Simulation summary

compound, case, method, remark, result
polar orthorhombic (Pca21) Hf0.5Zr0.5O2 with La on 3.12% of the cation sites and F on 1.56% of the anion sites, "stress-free, one quasi-random Zr16Hf15LaO63F cell, uniform polarization reversal with oxygen crossing the cation planes, through Pbcm", HSE06 on r²SCAN+rVV10 geometries, -, calculated VBM–CBM gap (at the transition state) 5.59 eV
atomic Cl adsorbed on Al/Ni-terminated NiAl(110) precovered with 7.5 CH3 per nm², 0.94 nm² cell, rev-vdW-DF2, the layer has a lower arrangement that the search missed, shortest Cl–Al bond length between adsorbate and surface 2.26 Å